An ordered monolayer of the phosphonic acid C4H11O3P (R-PO(OH)2 → RPO3H* + H*, R = butyl, H* on a surface anion) on bare tetragonal SrTiO3(001), TiO2-ended was studied in BEEF-vdW on rev-vdW-DF2 geometries (remark: this kind of calculation missed its lab check; at one density or more, a proton has passed between the heads, so the equation gives their average form), where its surface density that minimises the energy per adsorbed molecule (2.2, 3.3 and 4.95 compared) equals 2.20 molecules/nm². the O-site F dopant in amorphous InGaZnO (In/Ga/Zn = 2/3/1) (charge +1, as a fluoride ion, with F bonded to Ga at 1.94 Å, In at 2.26 Å, Zn at 2.32 Å) was studied in r2SCAN meta-GGA (remark: a learned potential made the glass), where its highest defect-mode frequency in the harmonic, fixed-host approximation equals 418 cm-1 and its Bader partial charge on that fluorine equals -0.80 e. Potassium diffusing by the vacancy mechanism in OsAl (Pm-3m) (replacing osmium, with an osmium-site vacancy as its partner) was studied in PBEsol on r2SCAN geometries (remark: not checked against measurements), where its vacancy–solute binding energy, positive for attraction equals 0.70 eV. Within r2SCAN meta-GGA, S-site P at a perfect (undissociated) screw dislocation in ZnS (F-43m) (Burgers vector 1/2⟨110⟩, line along ⟨110⟩, core structure: shuffle set, in the middle of a six-membered ring, one defect per 15.2 Å of line) (remark: not checked against measurements) is found to have an ε(+1/-1) − E_VBM,bulk at the core of 0.82 eV and a bulk defect level (0/-1) above Ev of 0.46 eV. Within r2SCAN+rVV10, the reaction O-Hf(C5H5)(NMe2)2* + H2O → O-Hf(C5H5)(NMe2)(OH)* + HNMe2 (co-reactant's ligand exchange; following O-H* + HfCp(NMe2)3 → O-Hf(C5H5)(NMe2)2* + HNMe2; the grafted Hf is bonded to one O of the surface) on amorphous Ta2O5 with an areal OH density of 4.7 groups/nm² (A = 1.27 nm² per surface cell) (remark: this method missed its lab check on barriers; a higher saddle may lie on the way; a lower path may exist; one patch of a glass that a learned potential made; other bonds change too; the barrier may be largely the molecule's release from another site; the starting surface has a lower form) is found to have a reverse activation barrier measured from the adsorbed final state of 0.97 eV. Within LAK on r2SCAN geometries, an O atom (bonded to 2 In and 1 Ga; 3.67 Å from the defect) at interstitial H (charge -1; as a hydroxyl; nearest metals Zn at 2.4 Å, In at 2.6 Å, In at 2.7 Å, Ga at 2.9 Å and Zn at 2.9 Å) in amorphous InGaZnO_x (In/Ga/Zn molar ratio 1/1/2) (remark: such values missed their lab check; a learned potential made the glass; it may ionize in a larger cell; metals trap two of the electrons, and in HSE06 such forms are almost never as stable as charge +1; includes a lasting rearrangement of the glass) is found to have a ¹⁷O quadrupolar coupling constant C_Q of 3.36 MHz. Within r2SCAN meta-GGA, O-site-doped In2O3 (Ia-3) with [I]/([I] + [O]) = 1.04% (4.8×10²⁰ cm⁻³) (non-SOC calculation, ordered array of neutral impurities, host at its undoped r2SCAN lattice constants) (remark: the same calculation in HSE06 missed its lab check) is found to have a band-filling shift of the absorption edge for as many electrons in the rigid bands of the dopant-free host of 0.854 eV, a rigid-band electron optical effective mass of the undoped host at equal carrier density of 0.329 mₑ and an unscreened Drude plasma frequency of the pure host with equivalent rigid-band electron doping of 1.41 eV. Within DD-r2SCAN, the titanium-vacancy pair (Ti(In)–V(O)) in bixbyite In2O3 (Ia-3) (In site with 6 O ligands, mean bond length 2.19 Å, net spin moment 1 μB when the charge is +2 and 0 μB when it is +1, metastable geometry at charge +1) (remark: a lower state was found; one charge is never the lowest (negative U); the pair isn't bound at some charges; such values missed their lab check) is found to have a vertical optical ionization energy, electron to the conduction band, initial charge state +1 of 1.14 eV. Al(C2H5)3Cl* → Al(C2H5)2Cl* + C2H5* on Al-terminated NiAl(100) was studied in rev-vdW-DF2 (remark: this method missed its lab check), where its Ea from the adsorbed reactant equals 0.31 eV. Molybdenum substituting for zinc in ZnO (charge +2, spin 1, about C3v symmetry, nucleus: Zn with 4 O at 1.93 to 2.05 Å, 3.36 Å from the atom with the most spin, mean of 6 alike) was studied in HSE06 hybrid DFT, where its ⁶⁷Zn quadrupolar coupling constant CQ equals 20.0 MHz, its asymmetry parameter η equals 0.18, its spin density integrated over the atom's Voronoi cell equals 0.002 electrons, its s-projected spin magnetization within the atom's PAW sphere equals 0.001 electrons and its PAW-sphere p spin population of the atom equals 0.001 electrons. Within PBEsol on HSE06 geometries, a Si vacancy (charge +1; spin moment 1 μB; 6.4 Å into the 4H-SiC from the interface at the C face (000-1) of 4H-SiC; nearest its centre are C at 0.5 Å, C at 1.7 Å and C at 1.7 Å) in a stack of SiO2/4H-SiC (polar faces) (remark: atoms' shifts narrowly missed their lab check; one small model of the interface; atoms move off their sites) is found to have a defect-caused initial-state shift of the Si 2p binding energy averaged over the 3 atoms 3.1 Å from the defect's center that form the 3rd highest-valued of 3 sorts there of 0.28 eV, a change in Si 2p binding energy on introducing the defect (initial-state model, single-atom value, 2nd highest among 3 kinds of site 3.1 Å from the defect centre) of 0.88 eV and an initial-state Si 2p binding-energy shift caused by the defect (mean over 2 atoms 3.1 Å from the defect's centre, the highest in value of 3 sorts there) of 0.96 eV. oxygen vacancy with incorporated hydrogen near the interface between amorphous La2O3 and the amorphous SiO2 beneath it (in the amorphous La2O3, 6.1 Å away from interface 1) was studied in HISS (remark: one site in one model; a metastable level in HSE06; the passivant doesn't stay bonded at the defect; its depth differs with its charge; the same calculation in HSE06 missed its lab check), where its trap energy ET − EV for the +3/+2 transition, with respect to the a-La2O3 valence band equals 3.87 eV. a gallium adatom on copper (111) was studied in r2SCAN+rVV10 (remark: this method missed its lab check on barriers), where its Ed (hopping, easiest direction) equals 0.054 eV. Within DD-PBE0 on HSE06 geometries, O on N's site next to Ti on Al's site in wurtzite AlN (P63mc) (charge -1, spin 3/2, about C1 symmetry, nucleus: N with 4 Al at 1.85 to 1.91 Å, 3.51 Å from the atom with the most spin) is found to have an a_iso(¹⁴N) of 14.3 MHz, an axial part b of the ¹⁴N hyperfine interaction (A∥ = a_iso + 2b) of 1.06 MHz, a ¹⁴N NQCC of -0.24 MHz and a spin density integrated over the atom's Voronoi cell of 0.084 electrons. an M-phase (P21/c) HfO2 (-101) film with 8 layers of metal ions and vacuum on both sides (H2O coverage of 3 per 35 Å² on each side) was studied in LDA on r2SCAN+rVV10 geometries (remark: not checked against measurements; sensitive to the arrangement of H), where its abs. face-to-face vacuum-level offset equals 0.01 eV. Within DD-RSH-CAM, chromium substituting for indium in InAl3As4 (P-43m) (ordered alloy) (remark: a charge may not be stable; this method missed its lab check) is found to have a most positive stable charge state of 1 e. Within r2SCAN meta-GGA, As on N's site next to B on Ga's site in wurtzite GaN (P63mc) (charge +1, Cs symmetry, local vibrational mode: the 3rd highest of 7, mostly of atoms other than the defect's B, in a phonon gap) (remark: its lab check passed, but had no case like this) is found to have a harmonic ¹⁴N → ¹⁵N isotope shift for an N atom 1.57 Å from the defect B atom of -9.9 cm-1. Within r2SCAN-D4//ωB97X-D3(BJ), the protonolysis reaction SiClF2CH3(g) + HF(g) → SiClF3(g) + CH4(g) is found to have a H(products) − H(reactants) at 298 K of -133.1 kJ/mol. The etch step (*Si)GeBr3 + H(g) → *Si• + GeHBr3(g) (H• breaking the last Ge-Si back bond, from the Ge side) on Si(111) whose top-layer Si atoms each carry one H (surface area of 1.15 nm² per cell) was studied in HSE06-D3(BJ)//r2SCAN+rVV10 with a ωB97M-V cluster correction (remark: r2SCAN+rVV10 missed its lab check on barriers; semilocal DFT tends to lower or remove radicals' barriers), where its activation energy Ea, referenced to the adsorbed state equals 0.41 eV and its saddle-point energy relative to the separated reactants equals 0.45 eV. gaseous Ru(allyl)2 (name: bis(allyl)ruthenium) was studied in G0W0@ωB97X-D3(BJ)//ωB97X-D3(BJ) (remark: not checked against measurements; a ground state's spin is unsure), where its binding energy of occupied level 1, counted from the highest, with levels of like energy grouped equals 7.1 eV, its binding energy of occupied level 2, counted from the highest, with levels of like energy grouped equals 7.6 eV, its binding energy of occupied level 3, counted from the highest, with levels of like energy grouped equals 7.8 eV, its binding energy of occupied level 4, counted from the highest, with levels of like energy grouped equals 8.8 eV, its binding energy of occupied level 5, counted from the highest, with levels of like energy grouped equals 9.6 eV and its binding energy of occupied level 6, counted from the highest, with levels of like energy grouped equals 10.5 eV. Within r2SCAN meta-GGA, C substituting for O, with F added, near the a-HfO2/a-InGaZnO4 interface (in the amorphous InGaZnO4, 3.1 Å away from interface 1) (remark: one site in one model; includes a wider rearrangement of the stack; its depth differs with its charge; not checked against measurements) is found to have a fluorine binding energy (positive when bound, relative to the free atom) for a charge-conserving reaction at q = +3 of 3.76 eV. GaSb (F-43m) with Si on 6.25% of the Sb sites (1.1×10²¹ cm⁻³) (periodic array of neutral dopants, at the undoped r2SCAN+rVV10 lattice, no spin-orbit coupling) was studied in LAK on r2SCAN geometries (remark: not checked against measurements), where its doping-induced valence band edge shift (aligned at the host cores) equals 0.084 eV, its spectral weight retained by the valence band edge equals 99 %, its Si character at the top of the valence band equals 2.6 %, its CBM shift upon doping, with host-core alignment equals 0.082 eV, its spectral weight PKm(k) of the conduction band edge state equals 99 % and its CBM weight on Si equals 2.3 %. Within r2SCAN meta-GGA, an extra Ni atom in amorphous AlN (charge 0, mean over cells) (remark: a learned potential made the glass) is found to have a Bader charge of Ni at the transition state of migration of -0.33 e, a total spin moment at the transition state (TS) of the hop of 0.0 μB, a closest-atom distance from Ni in the transition-state configuration for migration of 1.98 Å and a glass strain energy at the top of the migration barrier of 1.64 eV. Within HSE06 ΔSCF on r2SCAN+rVV10 geometries, a surface Al atom (bonded to 5 O, and to Cl of the adsorbate; 1.6 Å below the adsorbate-free surface's top heavy atom) beside reacted HCl (split into Cl (on Al) and H (on O)) on hydroxyl-covered α-Al2O3(1-102) bearing 4.1 bridging and 4.1 terminal OH per nm² (surface coverage 0.82 nm⁻²) (remark: its lab check passed, but had no case like this; its calibration, in a metal, may not carry over; other products may be lower) is found to have an Al 2p3/2 BE (vs. E_vac of the adsorbate-free surface, one-point calibration to experiment) of 79.35 eV.